We ran r²SCAN+rVV10 on HfMo2O8 [P-31c] and found that its B0 is 35 GPa.
When GaB4N5 [No. 119] is calculated with r²SCAN, the B0 is 338 GPa.
When In4Bi3 [No. 11] is calculated with r²SCAN+rVV10, the B0 is 46 GPa.
When CaNd2B15H2 [No. 139] is calculated with r²SCAN, the B0 is 131 GPa.
When Zn6Ge5SiAs12 [I-4] is calculated with r²SCAN, the B0 is 71 GPa.
When ZnMn2O3 [Imm2] is calculated with r²SCAN+U, the B0 is 128 GPa.
We ran r²SCAN+rVV10 on LiIn3GaP3TeS [No. 44] and found that its B0 is 54 GPa.
We ran r²SCAN+rVV10 on Nd2BiO2 [Cmce] and found that its B0 is 63 GPa.
We ran r²SCAN on GdFeNi2 [No. 166] and found that its B0 is 124 GPa.
When ZnBe2Te3 [No. 156] is calculated with r²SCAN+rVV10, the B0 is 57 GPa.
When Ga2TeSeCl2 [No. 4] is calculated with r²SCAN, the B0 is 15 GPa.
We ran r²SCAN on TaNb2B2 [No. 127] and found that its B0 is 255 GPa.
We ran PBEsol on CaRhH3 [No. 221] and found that its B0 is 115 GPa.
When Pd4Pt16As5Se11 [No. 1] is calculated with r²SCAN, the B0 is 140 GPa.
We ran r²SCAN+U on LaTiAsO6 [No. 182] and found that its B0 is 157 GPa.
When GeSi2As [No. 166] is calculated with r²SCAN+D4, the B0 is 44 GPa.